DFT results

According to r2SCAN+rVV10, a (221)-oriented ordered Sr0.25Ca0.75Te surface [Cmmm, No. 65] (outermost layer SrCaTe2, subsurface Ca2Te2 and, on the other side, outermost layer Ca2Te2, subsurface SrCaTe2) has a mean surface energy of 0.65 J/m² and a mean tensile surface stress averaged over directions of 0.4 N/m.

According to r2SCAN+U, a (001)-oriented La3O7W surface [P21/m, No. 11] (outermost layer a half layer of O, subsurface O and O and, on the other side, outermost layer a half layer of O, subsurface O) has a mean surface energy of 0.90 J/m² and a mean tensile surface stress averaged over directions of 0.7 N/m.

According to DFT (r2SCAN), the (310) surface of skutterudite IrP3 [Im-3] (ending in P over 2 P, 2 P (out of 3 P) and 2 Ir and, on the other side, ending in P (out of 3 P) over 2 Ir) has a mean surface energy of 1.77 J/m² and a mean tensile surface stress averaged over directions of -0.2 N/m.

At the DFT (r2SCAN) level, a (110)-oriented ordered ZnSe0.75S0.25 surface [P-43m, No. 215] (outermost layer Zn2Se2, subsurface Zn2SeS and, on the other side, outermost layer Zn2SeS, subsurface Zn2Se2) shows a mean surface energy of 0.44 J/m² and a mean tensile surface stress averaged over directions of 0.3 N/m.

At the DFT (r2SCAN) level, the (100) surface of Nb3Cr3C [Fd-3m] (ending in Cr2C2 over 2 Cr and, on the other side, ending in 2 Cr over Nb) shows a mean surface energy of 3.40 J/m² and a mean tensile surface stress averaged over directions of 0.3 N/m.

At the DFT (r2SCAN) level, a (10-11)-oriented RuSc2Zn3 surface [R-3m, No. 166] (outermost layer a half layer of Sc, subsurface Zn and, on the other side, outermost layer a half layer of Sc, subsurface RuZn2) shows a mean surface energy of 1.59 J/m² and a mean tensile surface stress averaged over directions of 1.3 N/m.

At the r2SCAN+U level, a (010)-oriented F9O3V4 surface [P1, No. 1] (outermost layer 3 F (out of OF5), subsurface 2 V and, on the other side, outermost layer OF2 (out of OF5), subsurface V) shows a mean surface energy of 0.82 J/m² and a mean tensile surface stress averaged over directions of -0.2 N/m.

According to DFT (r2SCAN), a (01-12)-oriented C4NSc8 surface [R-3m, No. 166] (outermost layer 2 Sc, subsurface C2N and, on the other side, outermost layer Sc, subsurface Sc2C2) has a mean surface energy of 1.18 J/m² and a mean tensile surface stress averaged over directions of 1.7 N/m.

According to DFT (r2SCAN), a (10-11)-oriented BMg2 surface [R3m, No. 160] (outermost layer B, subsurface Mg and, on the other side, outermost layer Mg, subsurface Mg and Mg) has a mean surface energy of 1.11 J/m² and a mean tensile surface stress averaged over directions of 0.8 N/m.

According to DFT (r2SCAN), a (001)-oriented Ca2Ni4P3Zn surface [P-4m2, No. 115] (outermost layer Ca, subsurface P and, on the other side, outermost layer Ni, subsurface ZnP) has a mean surface energy of 1.51 J/m² and a mean tensile surface stress averaged over directions of 0.7 N/m.

At the DFT (r2SCAN) level, a (100)-oriented cubic perovskite strontium chromite surface (outermost layer SrO, subsurface CrO2 and, on the other side, outermost layer CrO2, subsurface SrO) shows a mean surface energy of 0.93 J/m² and a mean tensile surface stress averaged over directions of 0.3 N/m.

According to r2SCAN+rVV10, a (101)-oriented chalcopyrite copper indium telluride surface (outermost layer Cu, subsurface Te and, on the other side, outermost layer Te, subsurface In) has a mean surface energy of 0.53 J/m² and a mean tensile surface stress averaged over directions of 0.2 N/m.